Calculated properties

compound	case	method	remark	bond dissociation energy at 0 K [eV]
gas-phase bond fission of CH$_2$(SiH$_3$)$_2$ yielding SiH$_3$CH$_2$SiH$_2$ + H	parent molecule: 1,3-disilapropane	PBE0-D3(BJ)//ωB97X-D3(BJ)	not checked against measurements	3.69